PbLaN (P4/nmm)
functional: SG4
ΔEf: -0.69 eV/atom

TaWN (P4/nmm)
functional: PBEsol
ΔEf: -0.85 eV/atom

orthorhombic zirconium titanate (Pmmm)
functional: r²SCAN
remark: doubtful
me*: 0.96 mₑ

AsSbSeTe2 (C2)
functional: PBEsol
ΔEf: 0.00 eV/atom

Ga2AlSbSe3 (Cm)
functional: PET-MAD-S 1.6 (machine-learned potential)
softest optical mode frequency at q = 0 (negative if unstable): 47.05 cm-1

tetragonal neptunium diarsenide (P4/nmm)
functional: LDA+SOC
magnetization M: 0.72 μB per atom

hexagonal TiAgAl (P6₃/mmc)
functional: PBEsol
average volume per atom: 16.2 A^3/atom

monoclinic Sr₂GaSe₄ (P2₁/c)
functional: PET-OMat-S (machine-learned potential)
remark: without LO-TO splitting
highest optical phonon frequency at Γ: 270 cm-1